DFT results

| crystal | space group | system | method | remark | result |
|---|---|---|---|---|---|
| reaction TiBr* + H* → Ti* + HBr* on Si-terminated TiSi(210) (axes b < c < a) | - | - | rev-vdW-DF2 | this method puts whole depositions too far uphill | ΔE_rxn (species adsorbed separately) 2.31 eV |
| amorphous indium gallium zinc oxide with an atomic ratio of In:Ga:Zn = 3:1:1 | - | O atom (of those within 4 Å) whose 1s level changes most at an O vacancy (charge +2) | r²SCAN with half a core hole | such values missed their lab check; a learned potential made the glass; some sites aren't minima in HSE06; some sites include a lasting rearrangement of the glass | site-averaged O K-edge onset shift ΔE_onset (16 sites, relative to the same atom in the defect-free cell) -0.17 eV; displacement of the oxygen K-edge absorption threshold energy from the same atom's defect-free value, minimum over 16 sites -0.78 eV; shift in the O K-edge onset energy relative to the same atom in the defect-free structure, highest value among 16 sites 0.35 eV; standard deviation (1σ) of the O K-edge absorption onset shift over 16 sites 0.37 eV; O K-edge XANES onset energy shift with respect to the same atom in the defect-free host, averaged over the 3 sites where the absorber is bonded to 2 In and 1 Ga -0.07 eV; shift of the onset of the O K-edge absorption (relative to the same atom without the defect, mean over the 3 sites where it's bonded to 3 In) -0.22 eV |
| hexagonal CuSb3Zr5 | P6_3/mcm | crystal structure from r2SCAN | r²SCAN + SOC + Boltzmann transport with a constant mean free path | the same calculation in r2SCAN missed its lab check; so anisotropic that a polycrystal's value can lie far from the mean | ordinary Hall effect (OHE) coefficient in a weak a-axis magnetic field at 295 K (negative for electrons) 3.62 ×10⁻¹⁰ m³/C; low-field ordinary Hall coefficient RH at 295 K for B ∥ c -21.4 ×10⁻¹⁰ m³/C; direction-averaged ordinary low-field Hall coefficient RH at 295 K (negative for electrons) -4.72 ×10⁻¹⁰ m³/C |
| scission of CH3OH* into CH3O* and H* on Si-terminated MnP-type RhSi(011) (cell axes ordered b < a < c) | - | - | RPBE//rev-vdW-DF2 | not checked against measurements | ΔE_rxn (species adsorbed separately) -0.81 eV |
| gaseous BiF⁺ | - | doublet, cation of: bismuth monofluoride | ωB97X-D3(BJ) | - | Bi–F distance 1.946 Å |
| missing O atom near the interface of amorphous HfO2 with amorphous In3GaZn2O8 | - | 6.4 Å into the amorphous In3GaZn2O8 from interface 1, total charge +2, reaction: H in the O vacancy + H on a nearby anion → the vacancy + H2 | HISS | one path at one site in one model; the reactants have a lower arrangement; not checked against measurements | ETS − EIS 1.21 eV; total-energy change from initial to final state 0.31 eV |
| gaseous Mo(CO)(PMe3)⁺ | - | cation of: carbonyl(trimethylphosphine)molybdenum | ωB97M-V//ωB97X-D3(BJ) | - | ground-state spin multiplicity (2S + 1) 6 |
| single Cu adatom on Si(100)-(2×1):Cl (1 Cl per Si dimer atom) | - | - | PBEsol | the same calculation in r2SCAN+rVV10 missed its lab check on metal adatoms; the adatom is metastable, as it's lower once it enters or rearranges the surface | adsorption energy referenced to the isolated gas-phase atom (negative if bound) -2.496 eV |
| lone niobium adatom on suspended monolayer 1H-WS2 with one W and three of its coordinating S atoms missing, cut from the upper surface | - | - | RPBE on r²SCAN+rVV10 geometries | not checked against measurements; leaving the opening costs more | permeation barrier through the sheet from the lower side, relative to the adsorption site where the atom lands 0.85 eV |
| gaseous Ni(CO)(PH3) | - | name: carbonyl(phosphine)nickel | binary-encounter-Bethe (BEB) theory on Hartree-Fock orbitals with an ωB97M-V threshold | not checked against measurements; its ionization threshold is unsure; Hartree-Fock's electronic state may differ from DFT's | ⟨σ_ion v⟩ for Maxwellian electrons at kT_e = 2 eV 4.9e-16 m³/s; ⟨σ_ion v⟩ for Maxwellian electrons at kT_e = 3 eV 2.8e-15 m³/s; ⟨σ_ion v⟩ for Maxwellian electrons at kT_e = 5 eV 1.5e-14 m³/s; ⟨σ_ion v⟩ for Maxwellian electrons at kT_e = 10 eV 7.1e-14 m³/s |
| amorphous In-Zn oxide (In:Zn = 2:1) | - | In atom (neighbours O at 2.11, 2.12, 2.16, 2.19, 2.19 and 2.32 Å; nearest metal Zn at 2.97 Å; 3.42 Å from the defect) at interstitial H (charge 0; as H on metal; nearest metals Zn at 1.7 Å, In at 2.1 Å, Zn at 3.0 Å, Zn at 3.3 Å and In at 3.4 Å) | LAK on r²SCAN geometries | a learned potential made the glass; the structure isn't a minimum in HSE06; this form is never the stable one in HSE06 | s-like net spin within the atom's PAW radius -0.002 electrons; p spin population ρp inside the atom's PAW sphere -0.002 electrons; d contribution to the atomic spin moment inside the PAW sphere 0.000 electrons |
| bare W(110) | - | reaction [C4H3N]H* + HfCp(NMe2)3 → [C4H3N]Hf(C5H5)(NMe2)2* + HNMe2 (HfCp(NMe2)3 = (cyclopentadienyl)tris(dimethylamido)hafnium) at a full inhibitor layer of pyrrole (bound by pyrrole → C4H4N* + ½ H2; 4.7 per nm²), less one molecule per cell,, 1.48 nm² cell | r²SCAN+rVV10 | not checked against measurements | E(adsorbed products) − E(separated reactants) -0.75 eV; overall energy change of reaction from isolated reactants to isolated products -0.39 eV |
| gaseous SeCl3 | - | name: selenium trichloride | binary-encounter-Bethe (BEB) theory on Hartree-Fock orbitals with an ωB97M-V threshold | not checked against measurements | electron-impact total ionization cross section (TICS) at 10 eV 0.0386 Å²; electron-impact total ionization cross section (TICS) at 12 eV 0.268 Å²; electron-impact total ionization cross section (TICS) at 15 eV 1.62 Å²; electron-impact total ionization cross section (TICS) at 20 eV 4.77 Å²; electron-impact total ionization cross section (TICS) at 30 eV 8.93 Å²; electron-impact total ionization cross section (TICS) at 50 eV 12.2 Å² |
| reaction SiH3SiH2* → SiH3* + SiH2* on Mo/Si-terminated tetragonal MoSi2(110) | - | - | harmonic transition-state theory on r²SCAN+rVV10//rev-vdW-DF2 | the same calculation in rev-vdW-DF2 missed its lab check on barriers; an adsorbate has partly split | log10 k_fwd (s⁻¹) at 200 °C 6.1; log10 k_fwd (s⁻¹) at 300 °C 7.3; log10 k_fwd (s⁻¹) at 400 °C 8.2 |
| Br(ads) as an atomic adsorbate on Si-terminated Mo3Si(110) | - | - | r²SCAN+rVV10//rev-vdW-DF2 | the same calculation in rev-vdW-DF2 missed its lab check | adsorption energy ΔE_ads (exothermic negative) -2.97 eV; ΔE_form (ref. HBr(g) and H2(g)) -1.28 eV |
| Ti(N(CH3)2)2(HCl)(NH) adsorbed on N/Ti-terminated TiN(100) | - | - | rev-vdW-DF2 | this method missed its lab check | E_f [Ti(s)/CH4(g)/NH3(g)/HCl(g)/H2(g) references] 0.04 eV |
| a free-standing (111) film of 5 cation layers cut from polar orthorhombic (Pca21) Hf0.5Zr0.5O2 | - | polar axis c, Hf and Zr in alternate planes, at +3% biaxial strain, bare | PBEsol on r²SCAN+rVV10 geometries | not checked against measurements; includes the effect of the field from its faces' net charge | (E_slab − N·E_bulk)/(2A), with E_bulk at the same strain as the slab 1.354 J/m^2; energy above the unstrained bulk P21/c phase 524.9 meV per cation |
| interstitial H near Si3N4-covered polar faces of GaN | - | 0.9 Å into the amorphous Si3N4 from interface 2, the N face, (000-1), of GaN against Si3N4, bonded to 1 N at charge +1, bonded to 1 Si at charge -1, Fermi level at the VBM of GaN, against H2 molecules | HSE06 | one site in one model; not checked against measurements | E_f (q = +1) -3.35 eV; E_f (q = 0) 1.60 eV; E_f (q = -1) 2.86 eV |
| product complex of the vapor-phase ligand redistribution MoCl4 + Zn(C2H5)2 → Mo(C2H5)Cl3 + Zn(C2H5)Cl | - | triplet spin state | PBE0-D3(BJ)//ωB97X-D3(BJ) | not checked against measurements | relative enthalpy at 298 K (vs. separated reactants) -134.5 kJ/mol |
| wurtzite-type AlN(0001) layer contacted on both sides by grounded CoAl(110) electrodes | - | 8 cation layers thick, CsCl-type CoAl strained to match the film, abrupt interfaces, single domain | LDA on r²SCAN+rVV10 geometries | the same calculation in r2SCAN+rVV10 missed its lab check; includes any change in the interface's bonding | change in electron Schottky barrier height on polarization reversal (P away from minus toward the electrode) -0.44 eV |
| AlN | P63mc | recoiling N atom, wurtzite structure, bonded to 4 Al, 192-atom cell at 0 K, kicked along [0.11 0.08 -0.19 -1], 10° from pointing at a bonded neighbour, on a line that passes 0.3 Å from the Al atom 1.9 Å ahead, one trajectory after a recoil of 51.4 eV | r²SCAN molecular dynamics | - | ΔE_pot at 2.54 fs (relative to the pristine crystal) 10.68 eV; ΔE_pot at 3.41 fs (relative to the pristine crystal) 22.75 eV; ΔE_pot at 5.44 fs (relative to the pristine crystal) 27.73 eV; ΔE_pot at 8.32 fs (relative to the pristine crystal) 7.61 eV; ΔE_pot at 12.07 fs (relative to the pristine crystal) 12.06 eV; ΔE_pot at 17.76 fs (relative to the pristine crystal) 28.22 eV |
| one Hf atom on free-standing graphene with a Stone-Wales defect | - | - | rev-vdW-DF2 on r²SCAN+rVV10 geometries | the same calculation in r2SCAN+rVV10 missed its lab check | −ΔE_ads at the most stable site, relative to the free atom 3.69 eV; transition-state energy for penetration relative to the free atom -0.11 eV; ΔE_min (ref. adatom on pristine sheet) -2.07 eV; ΔETS for passing through the sheet (ref. adatom on pristine sheet) 1.51 eV |
| a-SiO2 (4.1 OH/nm²) | - | reaction O-H* + HfCl4 → O-HfCl3* + HCl at a full inhibitor layer of trimethoxy(propyl)silane (bound by Si(nPr)(OMe)3 + H* → SiC5H13O2* + CH4O; 2.8 per nm²), less one molecule per cell,, surface cell area 1.45 nm² | ωB97M-V//r²SCAN+rVV10 | not checked against measurements; one patch of a glass that a learned potential made; the slab has a lower form | E(adsorbed products) − E(separated reactants) -1.26 eV |
| reaction Ru(CH2CHCH2)2(cod)* → Ru(CH2CHCH2)(CH2CHCH)(cod)* + H* on Ru(0001) | - | cod: 1,5-cyclooctadiene | rev-vdW-DF2 | this method missed its lab check; it probably has a faster way to split | activation energy (Ea) relative to the adsorbed reactant state 0.21 eV; transition-state energy relative to the gas-phase reactant -1.26 eV |